Within r²SCAN+rVV10, PtSn₃S₈ in No. 166 is found to have an E_above_hull of 15 meV/atom, a crystal binding energy relative to isolated atoms of 3.94 eV atom⁻¹, a ρ of 4.97 g/cc and a formation energy with SOC of -0.506 eV atom⁻¹.
Within r²SCAN+U, olivine-type CaMnSiO₄ is found to have an E_above_hull of 0.0 meV/atom and a ρ of 3.47 g/cc. In experiments on CaMnSiO4 (Pnma), the density is 3.488 g/cm³ (glaucochroite, X-ray density from cell).